Computed values

Compound & Space group & System & Method & Remark & Result \\
\hline
rutile vanadium(IV) oxide & P4$_{2}$/mnm & - & PBEsol & - & D(E) averaged from about 0.2 eV below to about 0.2 eV above E$_{F}$ 0.507 states/eV per atom; spin polarization around the Fermi energy 82.87 %; largest local magnetic moment (spin contribution) 1.016 Bohr magnetons \\
ScS & - & (110) film, about 9 Å thick, with In for the outermost Sc & LDA & - & D(E) averaged from about 0.2 eV below to about 0.2 eV above E$_{F}$ 0.318 states/eV per atom \\
TiNiSi2 & Pmn21 & (100) surface, 7.6 Å film & PBE & - & D(E) averaged from about 0.2 eV below to about 0.2 eV above E$_{F}$ 0.474 states/eV per atom \\
SnSTe & P3m1 & sheet, 1 layer & r²SCAN+rVV10 & - & D(E) averaged from about 0.2 eV below to about 0.2 eV above E$_{F}$ 0.302 states/eV per atom \\
(10$\bar{1}$0) intermetallic Mn$_{3}$Ir surface & P6$_{3}$/mmc & thickness t = 4.4 Å & LDA & doubtful & D(E) averaged from about 0.2 eV below to about 0.2 eV above E$_{F}$ 1.436 states/eV per atom \\
WTa3O8 & Cmmm & (010) surface, 3.5 Å film & PBE & - & D(E) averaged from about 0.2 eV below to about 0.2 eV above E$_{F}$ 0.416 states/eV per atom \\
(11$\bar{2}$0) ZrNbCN surface & P3m1 & thickness t = 6.2 Å & PBEsol & - & D(E) averaged from about 0.2 eV below to about 0.2 eV above E$_{F}$ 0.526 states/eV per atom \\
(1 1 0) intermetallic NaIn surface & Pm$\bar{3}$m & thickness t = 10.7 Å & PBE & - & D(E) averaged from about 0.2 eV below to about 0.2 eV above E$_{F}$ 0.490 states/eV per atom \\